DFT results

Formula  Symmetry  Case  Theory  Remark  ΔE_sub [eV]
Y3AlN4  R-3m  O-on-N substitution (next to 6 Y), 1 in 16  r2SCAN  -  -3.1
In5AlAs6  P1  Mg-on-In substitution (site 2 of 5), 1 in 20  LDA  doubtful: it includes the strain energy of another functional's geometry  0.0
BaCaSb4  Pm  Cd substituting for Sb (site 4 of 4), 1 in 16  r2SCAN  doubtful: it includes the strain energy of another functional's geometry  0.2
AuAlV2O7  C2  W-on-vanadium substitution, 1 in 6  PBE  doubtful: it includes the strain energy of another functional's geometry  1.7
lithium iodate  P3  W-on-I substitution, 1 in 6  PBEsol  -  -3.8
CSi9  I-4m2  Mg-on-Si substitution (site 1 of 5), 1 in 45  r2SCAN  -  -0.1
IrCoCuAl3  P4mm  Si-on-Al substitution (next to 4 Cu and 4 Ir), 1 in 12  PBEsol  -  0.8
ordered Hf0.5Zr0.5SiO4  I-4m2  B-on-Si substitution (site 1 of 2), 1 in 6  PBEsol  doubtful  3.8
zinc orthosilicate-II  -  Sb-on-Si substitution, 1 in 4  PBE  doubtful: it includes the strain energy of another functional's geometry  5.8
ordered Sn0.2Ge0.2Si0.6  R3m  P-on-Si substitution (site 2 of 6), 1 in 18  PBEsol  doubtful: it relaxed to a cell whose proportions differ from the given one's by over 8%  0.4
Sc2Nb2BC  Cm  S substituting for C (next to 4 Nb and 2 Sc), 1 in 4  PET-OMat-S (machine-learned potential)  -  -1.1
ordered SnS1.5Te0.5  R-3m  As-on-S substitution, 1 in 12  PBEsol  -  1.4